First-principles data

α-Ga2O3 (R-3c) with Ta on 6.25% of the Ga sites (2.6×10²¹ cm⁻³), periodic array of neutral dopants, at the undoped r2SCAN lattice, no spin-orbit coupling by HSE06 on r2SCAN geometries (remark: not checked against measurements; dopant states pin the Fermi level, so the carrier count is an estimate) -> centre energy of the second-lowest majority-spin Ta d band in the conduction band relative to Ev 7.07 eV, onset of the second-lowest majority-spin Ta d-derived conduction-band level above the VBM 6.97 eV, maximum energy of the second-lowest majority-spin Ta d level within the conduction band above the VBM 7.13 eV, fractional occupancy of the second-lowest Ta d-derived level in the conduction band, majority spin 0.0 %, percentage of the second-lowest majority-spin Ta d level in the conduction band residing on the Ta atom 74 %